Calculated properties

Task: estimate the HSE12 result for BaFePtP2 (F222).
Answer: net magnetic moment 0.0 μB per atom

Task: estimate the DFT (r2SCAN) result for Al₃Ga₂MnY₃ (#189).
Answer: net magnetic moment 0.3 μB per atom

Task: estimate the TM result for RhCo2Ir2Al5 (P4/mmm) (on the lattice of RhCo2Ni2Al5).
Answer: net magnetic moment 0.1 μB per atom

Task: estimate the DFT (PBEsol) result for AuFe₄Mo (#216) (biaxially strained by +1% in the (001) plane) (remark: doubtful).
Answer: net magnetic moment 1.1 μB per atom

Q: What does vdW-DF2 give for Cr₃MnSe₈ (#166) (under biaxial strain of -4.5% in the (0001) plane, other dimensions fixed)?
A: The net magnetic moment is 0.8 μB per atom.

Q: What does DFT (PBEsol) give for MnNi₅Pd₂ (#139) (constrained to the MnNi₅Cu₂ lattice)?
A: The net magnetic moment is 0.6 μB per atom.

Q: What does DFT (r2SCAN) give for Cu₂FeO₈Ru (#82) (constrained to the FeRuAg₂O₈ lattice)?
A: The net magnetic moment is 0.1 μB per atom.

Task: estimate the TPSS result for RuNiSi (P4/nmm) (on the lattice of PtNiSi).
Answer: net magnetic moment 0.3 μB per atom

Q: What does rVV10 give for MoS₈TiV₂ (#25)?
A: The net magnetic moment is 0.1 μB per atom.

Task: estimate the WC result for NiO₆Sr₂Ta (#225).
Answer: net magnetic moment 0.1 μB per atom

Task: estimate the DFT (PBEsol) result for Cl₆CsInV (#149) (++−− spin pattern).
Answer: net magnetic moment 0.0 μB per atom

Task: estimate the DFT (LDA) result for Cr₂Fe₂Ni₃Pt (#107).
Answer: net magnetic moment 0.7 μB per atom

Task: estimate the hybrid DFT (HSE06) result for CrN₆NbW₄ (#187) (ferromagnetic order).
Answer: net magnetic moment 0.4 μB per atom

Q: What does SCAN+rVV10 give for C10H24Cu2N4O8 (P-1) (remark: not the ground state)?
A: The net magnetic moment is 0.0 μB per atom.

Task: estimate the v2-sregTM result for Mn6PtAl (Pm-3).
Answer: net magnetic moment 2.6 μB per atom

Q: What does DFT (PBEsol) give for ferrous molybdate (FeMoO₄) (#63) (constrained to the CuMoO₄ lattice)?
A: The net magnetic moment is 0.7 μB per atom.